Calculated properties

[harmonic transition-state theory on RPBE//rev-vdW-DF2] step NH3* + O* → NH2* + OH* on NiAl(100) with Al termination: log10 of the site-normalized backward rate constant in s⁻¹ at unit coverages, 300 °C = 8.6
[r2SCAN] amorphous In2O3, In atom (bonded to 6 O; 2.15 Å from the defect) at an O vacancy (charge +2; the missing O was bonded to 4 In; nearest metals In at 2.1 Å, In at 2.3 Å, In at 2.6 Å, In at 2.7 Å and In at 3.3 Å) (remark: such values missed their lab check, which had only other elements; a learned potential made the glass): ¹¹⁵In quadrupole coupling C_Q (eQV_zz/h) = -189 MHz, quadrupole asymmetry parameter η = 0.31
[r²SCAN on HSE06 geometries] baddeleyite-type hafnium dioxide, Ca–N complex (Ca_Hf–N_O), charge +1, spin 1, on the O site with 3 Hf at a mean 2.08 Å, about C1 symmetry, nucleus: Hf with 7 O at 2.03 to 2.36 Å, 3.13 Å from the atom with the most spin (remark: the isotropic part lacks core polarization): A_iso(¹⁷⁷Hf) = 12.9 MHz, dipolar ¹⁷⁷Hf hyperfine coupling constant T (A∥ = a_iso + 2T) = 1.66 MHz
[r²SCAN molecular dynamics] initially bare Si(100), with buckled dimers (p(2×2)), after adding 13.5 F per nm², one impact of a neutral 25 eV Kr atom, incident along the normal, aimed at a point 0.1 Å from the highest Si atom, on a line that passes 1.30 Å from F 0.8 Å above the top and 1.50 Å from F 0.6 Å above the top, slab at 0 K, depths below the host's highest atom, negative above it (remark: one trajectory, not a mean): instantaneous slab kinetic energy (t = 337.8 fs) = 6.36 eV, instantaneous slab kinetic energy (t = 547.8 fs) = 4.73 eV
[G0W0@ωB97X-D3(BJ)//ωB97X-D3(BJ)] gaseous MnH(CO)2, name: dicarbonylhydridomanganese (remark: not checked against measurements; a ground state's spin is unsure): binding energy of the occupied level numbered 13 from the HOMO, degenerate sets counted once = 19.6 eV, binding energy of the occupied level numbered 14 from the HOMO, degenerate sets counted once = 35.4 eV
[HSE06] gallium(III) nitride (GaN), Co dopant on a Ga site, charge +1, spin 5/2, about C3v symmetry, nucleus: Ga with 4 N at 1.93 to 1.99 Å, 3.19 Å from the atom with the most spin, mean of 3 alike (remark: the isotropic part lacks core polarization): principal value of A(⁶⁹Ga) closest to zero = -2.44 MHz, intermediate-magnitude principal value of the ⁶⁹Ga hyperfine tensor = -7.09 MHz, principal value of A(⁶⁹Ga) with the greatest magnitude = -7.71 MHz
[rev-vdW-DF2] MoI4* + SiH3* → MoI3* + SiH3I* over the Mo/Si-terminated (110) surface of the tetragonal polymorph of MoSi2 (remark: this method puts whole depositions too far uphill): ΔE of reaction with adsorbates at infinite separation = 0.33 eV
[rev-vdW-DF2] bare Al(111), ordered monolayer of the thiol C6H6S (R-SH → RS* + ½ H2, R = phenyl), 4.84 molecules per nm², 2 per cell: mean number of adsorbate–substrate bonds = 2 per molecule, average adsorbate–substrate bond length d(S–Al) = 2.48 angstrom
[r2SCAN] Mo3Si in Pm-3n, Pd migration by the vacancy mechanism, on Mo's site, paired with a vacancy of Mo, rich limits set by the pure elements or spontaneous vacancies, ignoring other compounds (remark: this method missed its lab check; an upper bound; diffusion in real samples may be far faster): activation energy of diffusion with equilibrium vacancies, Mo-rich = 4.17 eV, activation energy of diffusion with equilibrium vacancies, Si-rich = 3.73 eV
[HSE06] interstitial O near the interfaces of the HfO2/SiO2 stack on Si(110), in amorphous SiO2, 1.1 Å from interface 1 (SiO2 on the top Si(110) surface), bonded to 2 Si for q = 0 and 2 Si for q = -2 (remark: one site in one model; its rebonding leaves an atom further out short of a bond): total spin moment in charge state -1 = 1 μB, shortest bond length of the O atom, to Si, charge state -1 = 1.630 angstrom, Q(O) from IAO analysis, charge state -1 = -0.92 e, maximum on-site spin moment from Hirshfeld partitioning, on Si, charge state -1 = 0.47 μB
[r²SCAN+rVV10//rev-vdW-DF2] CH3 on CH2CHCHCH2/Ru(0001) at a precoverage of 2.0 CH2CHCHCH2/nm², simulation cell of 1.02 nm² in the surface plane (remark: the same calculation in rev-vdW-DF2 missed its lab check on clean surfaces): adsorption energy E_ads (negative = bound) = -2.22 eV, adsorption energy penalty vs. the clean surface (positive = weaker binding) = 0.25 eV
[r2SCAN] Ni2Al3 in P-3m1, brittle cleavage parallel to the (10-10) crystallographic plane, hP5 Ni2Al3-type (remark: this method missed its lab check; leaves out plastic flow and lattice trapping): mode I critical stress intensity factor from the Griffith criterion, minimized over crack-front directions = 0.97 MPa m^0.5, Griffith fracture toughness K_Ic (max. over crack front orientations) = 1.00 MPa m^0.5